Task: estimate the DFT-PBEsol result for the (001) surface of Ga2Al3N5 [C2/m] (9.2 Å film).
Answer: surface energy 2.1 J/m²

Q: What does HSE12s give for the V_Ti^{0} defect (15-fold site) in rhombohedral Ni7Ti6 [#166] (52-atom supercell)?
A: The density of states within about 0.4 eV of the Fermi level is 0.692 states/eV per atom.

Q: What does r2SCAN+D3(BJ) give for a free-standing 2D crystal of monoclinic HfS2Se2V [#8] (1-layer slab) (remark: doubtful)?
A: The work function is 6.0 eV.

Q: What does optB86b-vdW give for orthorhombic Ba2Cl6Sr [#71] (remark: doubtful: it includes the strain energy of another functional's geometry)?
A: The formation energy is -2.8 eV per atom.

Task: estimate the HISS result for the Se_I defect (5-fold site) in orthorhombic I4Li2Mg [#65] (1-in-16 replacement).
Answer: calculated widest gap near the Fermi level 2.740 eV, calculated gap between filled and empty levels 1.872 eV, net spin moment of the cell 1 μB and largest spin moment on one atom 0.615 μB

Q: What does DFT-PBEsol give for a neutral Ru-on-Ge antisite in Zr4Ru7Ge6 [Im-3m] (34-atom cell)?
A: The density of states within about 0.4 eV of the Fermi level is 0.602 states/eV per atom.

Q: What does r2SCAN+rVV10 give for the Co_Si defect in eulytite (Bi4O12Si3) (1-in-6 replacement)?
A: The net spin moment of the cell is 5 μB and the largest spin moment on one atom is 3.053 μB.

Q: What does DFT-HSE06 give for the (010) surface of Cs2BeO2 [C2/m] (5.9 Å film)?
A: The calculated band gap is 2.7 eV.

Q: What does r2SCAN+rVV10 give for tetragonal Nb4NiPt [#99]?
A: The volume is 16 Å³ per atom.

Q: What does r2SCAN+rVV10 give for the Ga_Sn defect in rhombohedral PbS2Sn [#160] (1-in-7 replacement)?
A: The lattice constant a is 3.985 Å, the lattice constant c is 22.29 Å, the mean distance from the doped site to its 6 nearest neighbours is 2.789 Å and the change in volume per atom is -2.322 %.

Q: What does DFT-r2SCAN give for the monoclinic Fe2MnNi3 (1 0 0) surface [#12] (11.1-Å-thick slab)?
A: The mean distance to the nearest neighbour is 2.412 Å, the distance between the film's outermost nuclei is 10.05 Å and the shortest distance between two atoms is 2.300 Å.

Q: What does DFT-PBEsol give for the Pd_Ga^{0} defect in hexagonal GaMgPd2 [#194] (pure-element reservoirs, 32-atom supercell)?
A: The formation energy is 1.4 eV.

Q: What does DFT-HSE06 give for the Sb_i^{0} defect in trigonal Ca3Cu2Mn2Sb4 [#164] (33-atom supercell)?
A: The density of states within about 0.4 eV of the Fermi level is 0.159 states/eV per atom, the spin polarisation near the Fermi level is 6.29 %, the net spin moment of the cell is 1.408 μB and the largest spin moment on one atom is 4.259 μB.

Q: What does DFT-r2SCAN give for a (010) film of HfAuN (about 10 Å thick (on the ordered crystal's own axes), with Hg for the outermost Au)?
A: The density of states within about 0.2 eV of the Fermi level is 0.186 states/eV per atom.

Task: estimate the MACE-MPA-0 (machine-learned potential) result for the orthorhombic Au3La3Mg2Sn (0 1 0) surface [#38] (13.1-Å-thick slab).
Answer: surface energy 0.9 J/m²

Task: estimate the r2SCAN+D3(BJ) result for the S_i^{0} defect in trigonal ordered SnS1.25Te0.75 [#156] (36-atom supercell).
Answer: largest shift of a host atom 0.329 Å

Q: What does r2SCAN+rVV10 give for Mn substituting for Fe in Fe2AlSi [P4/mmm] (1 in 16) (remark: doubtful)?
A: The density of states within about 0.4 eV of the Fermi level is 0.622 states/eV per atom, the spin polarisation near the Fermi level is -4.23 %, the net spin moment of the cell is 3.183 μB and the largest spin moment on one atom is 2.724 μB.

Q: What does DFT-r2SCAN give for the V_Sr^{0} defect in tetragonal Cd4Pt2Sr [#136] (pure-element reservoirs, 28-atom supercell)?
A: The formation energy is 3.7 eV.

Q: What does DFT-r2SCAN give for the monoclinic Cl2HgO2Pb2 (0 1 0) surface [#12] (9.7-Å-thick slab)?
A: The ionization potential is 6.0 eV.

Task: estimate the SevenNet-0 (machine-learned potential) result for tetragonal In2PtSc [#139] (remark: doubtful: it relaxed to a cell whose proportions differ from the given one's by over 8%).
Answer: bulk modulus 72 GPa

Task: estimate the DFT-PBEsol result for the V_Cu^{0} defect in tetragonal CuMg2Sc [#99] (32-atom supercell).
Answer: density of states within about 0.4 eV of the Fermi level 0.721 states/eV per atom

Q: What does rVV10 give for a free-standing 2D crystal of monoclinic BiSbSnTe4 [#10] (2 monolayers)?
A: The hole mass (harmonic mean over directions) is 0.812 m_e.

Q: What does DFT-r2SCAN give for the trigonal CsF6LiTi (11-20) surface [#149] (10.6-Å-thick slab)?
A: The ionization potential is 7.0 eV.

Q: What does r2SCAN+D3(BJ) give for a free-standing 2D crystal of monoclinic Mo3NbS8 [#8] (2 monolayers)?
A: The density of states within about 0.2 eV of the Fermi level is 0.282 states/eV per atom.